We ran DFT-r2SCAN on Zr8O3N2 (C2/m) and found that its shear elastic modulus is 103 GPa and its Young's modulus E is 260 GPa.